Computed values

## trigonal Cu2ZrP2(0001) slab in P-3m1, trigonal, 6.1 Å film
LDA (VWN) results
DOS within ~0.2 eV of E_F: 0.196 states/eV per atom